First-principles data

Within HSE06, migration of the zirconium interstitial in monoclinic HfO₂ (path: the lowest for long-range travel along one line, charge +2) (remark: a rival form or path lies close; not checked against measurements) is found to have a migration volume (positive if pressure raises the barrier) of 10.2 Å^3, a slope of migration energy vs. tensile biaxial strain in the (001) plane of -89 meV/% and a change in migration barrier per unit tensile strain, uniaxial stress along [100] of -21 meV/%.

Migration of the antimony interstitial in diamond-cubic Ge in Fd-3m, no. 227 (path: the lowest for long-range travel, charge +1) was studied in HSE06 (remark: a rival form or path lies close; the same calculation in r2SCAN missed its lab check), where its migration volume (positive if pressure raises the barrier) equals 3.5 Å^3, its rate of change of the diffusion barrier with equibiaxial tensile strain in the (001) plane, lowest value over orientations equals -89 meV/%, its strain derivative of the migration barrier for biaxial strain in the (001) plane (tensile positive), maximum over orientations equals 14 meV/%, its minimum strain derivative of the migration barrier over orientations, uniaxial stress along [110] (tensile strain positive) equals -100 meV/% and its maximum strain derivative of the migration barrier over orientations, uniaxial stress along [110] (tensile strain positive) equals 51 meV/%.